Simulation summary

Formula	Space group	Functional	Volume [Å³/atom]
francium aluminum oxide FrAlO$_{2}$	Fd$\bar{3}$m	AM05	17.2